Simulation summary

Sr2Al4Te5Se3 [P1] by mTASK -> directional harmonic mean hole mass ⟨1/mh*⟩⁻¹ 0.624 m_e
ZnBeBr4 [I222, #23] by r2SCAN+D3(BJ) (remark: doubtful) -> directional harmonic mean hole mass ⟨1/mh*⟩⁻¹ 0.999 m_e
Mg5CaSb4 [P-3m1, #164] by PBEsol (remark: doubtful: the gap is so narrow that the bands may be inverted) -> directional harmonic mean hole mass ⟨1/mh*⟩⁻¹ 0.188 m_e
Sb3AlSe2S2Te2 [Cm, #8] by r2SCAN+D3(BJ) -> directional harmonic mean hole mass ⟨1/mh*⟩⁻¹ 0.451 m_e